First-principles data

SrHg2PAs (P4mm) by PET-OMAD-S (machine-learned potential) → lowest ω_opt(Γ) (< 0 if imaginary) 15.75 cm⁻¹
rhombohedral ordered KCl₀.₅Br₀.₅ (#166), +2.25% biaxial strain in the (0001) plane by DFT (PBEsol) → unit cell dimension a 4.605 Å, c 21.56 Å, theoretical density 2.435 g/cm³, mean distance to the closest neighbouring atom 3.185 Å, shortest bond length from Br to its first coordination sphere 3.259 Å, longest Br bond length in the first coordination shell 3.259 Å
AgY2Ge2 (P4/mbm), -1% biaxial strain in the (100) plane by DFT (PBEsol) (remark: doubtful: the average over energy may be far from the value at the Fermi level itself, and can even change the other way) → electronic density of states near the Fermi level (within about 0.2 eV) 0.510 states/eV per atom
tetragonal Ti₂CaSrO₆ (#123) by rigid-ion Morse (force field) → isotropic shear modulus μ (Hill approximation) 99.36 GPa, VRH Young's modulus 250.2 GPa, elastic tensor component C11 269.7 GPa, elastic tensor component C12 126.6 GPa, elastic tensor component C13 123.7 GPa, elastic tensor component C33 269.0 GPa